At the DFT-PBEsol level, Ga3P2As [Cc] (-2% biaxial strain in the (001) plane) shows a hole conductivity effective mass (directional harmonic mean) of 0.185 m_e, a strain energy of 10.43 meV per atom and a mean biaxial stress (tension positive) of -3.978 GPa.

According to revPBE+D3(BJ), Cu$_{2}$GaBS$_{4}$ [I$\bar{4}$] has a hole conductivity effective mass (directional harmonic mean) of 0.872 m_e.

According to DFT-r2SCAN, In$_{2}$GaP$_{2}$Sb [P3m1] has a hole conductivity effective mass (directional harmonic mean) of 0.114 m_e, a Hill shear modulus of 34.60 GPa, an isotropic Young's modulus in the Voigt–Reuss–Hill (VRH) scheme of 87.70 GPa, a single-crystal elastic constant C11 of 117.1 GPa and a single-crystal elastic constant C12 of 39.67 GPa.

According to DFT-r2SCAN, Cs2Ag2TiSe4 [P42/mcm] (on the lattice of Cs2Ag2TiS4) has a hole conductivity effective mass (directional harmonic mean) of 0.482 m_e.

At the DFT-PBE level, ordered AlP$_{0.5}$As$_{0.5}$ [P3m1] (uniaxially strained by +3% along [0001]) shows a hole conductivity effective mass (directional harmonic mean) of 0.351 m_e.

At the DFT (LDA) level, the aluminum chloride AlCl3 [R-3] (on the lattice of FeCl3) shows a hole conductivity effective mass (directional harmonic mean) of 1.209 m_e.

At the RPBE level, Li$_{2}$TaSbO$_{6}$ [R3] (+2.4% biaxial strain parallel to (11$\bar{2}$0), zero out-of-plane strain) (remark: doubtful) shows a hole conductivity effective mass (directional harmonic mean) of 2.496 m_e.

According to DFT-PBEsol, PbSc$_{2}$SnO$_{6}$ [R32] has a hole conductivity effective mass (directional harmonic mean) of 3.163 m_e.

According to revPBE+D3, an isolated sheet of SnSb$_{2}$Te$_{4}$ (remark: doubtful) has a hole conductivity effective mass (directional harmonic mean) of 0.169 m_e.

According to DFT-PBEsol, ordered Ba$_{0.5}$Ca$_{0.5}$F$_{2}$ [R$\bar{3}$m] (biaxially strained by -0.75% in the (11$\bar{2}$0) plane) (remark: doubtful) has a hole conductivity effective mass (directional harmonic mean) of 3.394 m_e.

According to vdW-DF, Rb$_{2}$AgSbO$_{4}$ [P2$_{1}$/m] (constrained to the Rb$_{2}$AgAsO$_{4}$ lattice) (remark: doubtful) has a hole conductivity effective mass (directional harmonic mean) of 1.889 m_e.

According to LAK, Sr$_{2}$HgB$_{2}$O$_{6}$ [R$\bar{3}$m] (biaxially strained by -1% in the (0001) plane) (remark: doubtful) has a hole conductivity effective mass (directional harmonic mean) of 1.321 m_e.

At the DFT-r2SCAN level, Be$_{2}$ZnH$_{6}$ [C222] shows a hole conductivity effective mass (directional harmonic mean) of 1.115 m_e.

According to WC, Sr$_{3}$Hf$_{2}$SnO$_{9}$ [P$\bar{3}$m1] (biaxially strained by +1.6% in the (0001) plane) has a hole conductivity effective mass (directional harmonic mean) of 1.206 m_e.

At the PW91 level, Zn2SSe [P3m1] (+1% uniaxial strain along [0001]) shows a hole conductivity effective mass (directional harmonic mean) of 0.354 m_e.

According to DFT-PBEsol, CdZnSn$_{2}$O$_{6}$ [R3] (biaxially strained by +1% in the (0001) plane) (remark: doubtful) has a hole conductivity effective mass (directional harmonic mean) of 2.817 m_e.

According to DFT-r2SCAN, BaSrHf2O6 [P4/mmm] (+1% uniaxial strain along [001]) (remark: doubtful) has a hole conductivity effective mass (directional harmonic mean) of 1.273 m_e.

According to DFT (LDA), ScGaAl$_{2}$O$_{6}$ [R3] (remark: doubtful) has a hole conductivity effective mass (directional harmonic mean) of 4.445 m_e.

According to DFT-PBE, perovskite BaZrS$_{3}$ (biaxially strained by -1.5% in the (010) plane) has a hole conductivity effective mass (directional harmonic mean) of 0.433 m_e.

At the DFT (LDA) level, Y$_{2}$InGaO$_{6}$ [P$\bar{6}$m2] shows a hole conductivity effective mass (directional harmonic mean) of 1.186 m_e.

At the DFT (LDA) level, InGa$_{3}$Se$_{3}$S [P3m1] (under 3 GPa pressure) shows a hole conductivity effective mass (directional harmonic mean) of 0.151 m_e.

At the vdW-DF-C09 level, CaGe$_{4}$S$_{5}$ [I4/mmm] shows a hole conductivity effective mass (directional harmonic mean) of 0.066 m_e.

At the TASK level, PbGeSiN4 [I212121] (remark: doubtful) shows a hole conductivity effective mass (directional harmonic mean) of 4.268 m_e.

At the DFT-PBE level, Rb$_{2}$SnF$_{6}$ [P$\bar{3}$] (applied [0001]–[1$\bar{1}$00] shear of +5.4%) (remark: doubtful) shows a hole conductivity effective mass (directional harmonic mean) of 6.957 m_e.